Calculated properties

PET-MAD-S 1.6 (machine-learned potential) predicts that pyrite-type CdS2 (space group Pa-3) has a lowest optical-branch frequency at the BZ center (negative for an imaginary mode) of 55.75 cm⁻¹.
PBE+D3(BJ) predicts that Al2SeS (space group P3m1) (+1.6% biaxial strain in the (0001) plane, other dimensions held) has a lowest optical-branch frequency at the BZ center (negative for an imaginary mode) of 23.75 cm⁻¹.
GFN1-xTB (tight binding) predicts that RuNi3Si8 (space group Cmmm) has a lowest optical-branch frequency at the BZ center (negative for an imaginary mode) of -100.9 cm⁻¹.
Stillinger-Weber (force field) gives a two-dimensional (2D) nanosheet of WMoS2Se2 (uniaxial strain of +3.2% parallel to the shortest primitive vector, no Poisson relaxation) a lowest optical-branch frequency at the BZ center (negative for an imaginary mode) of 126.7 cm⁻¹.
PET-OMat-S (machine-learned potential) predicts that NaFeS2O8 (space group C2/m) has a lowest optical-branch frequency at the BZ center (negative for an imaginary mode) of 54.52 cm⁻¹.
DFT-PBE gives GeSi3 (space group P3m1) (+2% biaxial strain in the (10-10) plane, other dimensions held) a lowest optical-branch frequency at the BZ center (negative for an imaginary mode) of 92.08 cm⁻¹.
PBE+D3(BJ) gives Sn3MgO4 (space group Amm2) (ε_biax = +1.6% in the (001) plane) a lowest optical-branch frequency at the BZ center (negative for an imaginary mode) of 74.54 cm⁻¹ and a relative permittivity ε_r (electronic contribution, averaged over directions) of 6.342.
PET-OMAD-S (machine-learned potential) gives ordered Ga0.5Al0.5 (space group R-3m) (ε_biax = -2% in the (0001) plane) a lowest optical-branch frequency at the BZ center (negative for an imaginary mode) of 82.19 cm⁻¹.
DFT-PBE predicts that AgLiTa2O6 (space group Cmmm) has a lowest optical-branch frequency at the BZ center (negative for an imaginary mode) of -202.2 cm⁻¹, a relative permittivity ε_r (electronic contribution, averaged over directions) of 6.118 and a zero-frequency electronic refractive index (directional average) of 2.474.
DFT (LDA) predicts that Li6CuGa (space group P-6m2) has a lowest optical-branch frequency at the BZ center (negative for an imaginary mode) of 62.59 cm⁻¹.
DFT-PBE gives HfTa (space group P4/mmm) a lowest optical-branch frequency at the BZ center (negative for an imaginary mode) of 84.32 cm⁻¹.
DFT-PBE gives HfTi3Si2Ge2 (space group Pm) a lowest optical-branch frequency at the BZ center (negative for an imaginary mode) of 111.0 cm⁻¹.
PET-OMAD-S (machine-learned potential) gives ordered Ge0.75Si0.25 (space group P3m1) (strained +3.6% in shear between [1-100] and [0001]) a lowest optical-branch frequency at the BZ center (negative for an imaginary mode) of 62.86 cm⁻¹.
PET-OMat-S (machine-learned potential) gives TiPt2NiSi4 (space group Pm) a lowest optical-branch frequency at the BZ center (negative for an imaginary mode) of 74.49 cm⁻¹.
PET-OMat-S (machine-learned potential) predicts that PtNiSi (space group F-43m) (under an applied pressure of 20 GPa) has a lowest optical-branch frequency at the BZ center (negative for an imaginary mode) of 229.1 cm⁻¹.
PET-OMat-S (machine-learned potential) gives a two-dimensional (2D) nanosheet of TiSnSe4 a lowest optical-branch frequency at the BZ center (negative for an imaginary mode) of -85.70 cm⁻¹.
DFT (r2SCAN) predicts that Ge3Si5 (space group Cmm2) (+1.6% uniaxial strain along [010], other dimensions held) has a lowest optical-branch frequency at the BZ center (negative for an imaginary mode) of 100.6 cm⁻¹.
DFT-PBE predicts that CaMgAsCl (space group Pmm2) has a lowest optical-branch frequency at the BZ center (negative for an imaginary mode) of 64.81 cm⁻¹.
SevenNet-0 (machine-learned potential) gives HfMoN2 (space group P-3m1) a lowest optical-branch frequency at the BZ center (negative for an imaginary mode) of 66.46 cm⁻¹.
DFT-PBE gives hexagonal diamond tin a lowest optical-branch frequency at the BZ center (negative for an imaginary mode) of 24.60 cm⁻¹.
DFT-PBE predicts that TiW (space group Pm-3m) ((001) biaxial strain, ε_∥ = +1%, ε_⊥ = 0) has a lowest optical-branch frequency at the BZ center (negative for an imaginary mode) of 230.0 cm⁻¹.
MACE-MPA-0 (machine-learned potential) predicts that Pd3Fe (space group Pm-3m) (at the lattice parameters of Ni3Fe) has a lowest optical-branch frequency at the BZ center (negative for an imaginary mode) of 230.8 cm⁻¹.
DFT-PBEsol predicts that TlScTe2 (space group R-3m) has a lowest optical-branch frequency at the BZ center (negative for an imaginary mode) of 49.02 cm⁻¹.
PET-OMat-S (machine-learned potential) predicts that Ge2SnN4 (space group R3m) has a lowest optical-branch frequency at the BZ center (negative for an imaginary mode) of 122.7 cm⁻¹.